KNaZnH4 [P21/m] was studied in r2SCAN meta-GGA, where its E(VB) − E(VB−1) equals 0.00 eV. Mg2SnBr6 [P-31m] was studied in r²SCAN+rVV10, where its E(VB) − E(VB−1) equals 1.59 eV. Within r2SCAN meta-GGA, ordered Cd0.5Zn0.5O [Pmn21] is found to have an E(VB) − E(VB−1) of 0.00 eV. C6H4Au2Cl6N2S2 [C2/c] was studied in r²SCAN+rVV10, where its E(VB) − E(VB−1) equals 0.00 eV. Within r2SCAN meta-GGA, BGO (bismuth germanate) is found to have an E(VB) − E(VB−1) of 0.00 eV. CsTlCrO4 [P21/m] was studied in r2SCAN meta-GGA, where its E(VB) − E(VB−1) equals 0.52 eV. Within r2SCAN meta-GGA, Ca4SbPO [I4mm] is found to have an E(VB) − E(VB−1) of 0.00 eV. BaTh(PO4)2 [C2/c] was studied in r2SCAN meta-GGA, where its E(VB) − E(VB−1) equals 0.00 eV. Within r2SCAN meta-GGA, KSnO2 [P-1] is found to have an E(VB) − E(VB−1) of 0.28 eV. Within r²SCAN+rVV10, K2CdI2Br2 [Ama2] is found to have an E(VB) − E(VB−1) of 0.00 eV. Within r²SCAN+rVV10, KNbBr6 [F-43m] is found to have an E(VB) − E(VB−1) of 0.00 eV. Rb(NH3)2F [C2/c] was studied in r2SCAN meta-GGA, where its E(VB) − E(VB−1) equals 0.21 eV. Sn2TeBr2 [R-3m] was studied in r²SCAN+rVV10, where its E(VB) − E(VB−1) equals 1.05 eV. Within r2SCAN meta-GGA, Cs2KErF6 [I4/m] is found to have an E(VB) − E(VB−1) of 0.00 eV. Within r2SCAN meta-GGA, KCuHfS3 [Cmcm] is found to have an E(VB) − E(VB−1) of 0.30 eV. Rb5NaF6 [C2/m] was studied in r2SCAN meta-GGA, where its E(VB) − E(VB−1) equals 0.00 eV.